Task: estimate the PBEsol result for orthorhombic NiYB2 [Amm2] (with the lattice vectors of YNiC2).
Answer: lowest optical phonon frequency at Γ (imaginary shown as negative) 164.7 1/cm

Task: estimate the r2SCAN result for hexagonal SnIn [P63/mmc].
Answer: E_f 0.11 eV/atom